Simulation summary

At the PET-OMat-S (machine-learned potential) level, Ti2Mn3PdCd2 (No. 69) (remark: doubtful: the cell and its end members may not have kept one structure) shows an enthalpy of mixing ΔH_mix from the P4/mmm end members TiMn2Cd and TiPd2Cd of 15.05 meV/atom. At the GAM level, chalcopyrite silver aluminum sulfide shows a ΔE_f of -0.46 eV atom⁻¹. According to PET-OMAD-S (machine-learned potential), a (010) slab of Ag2Te2S (No. 12) (4.2 Å thick layer) has a surface formation energy of 0.27 J/m². According to GGA-PBEsol, the (001) surface of Ca2MgO3 (Immm) (9.8 Å film) has an ionization energy of 3.42 eV.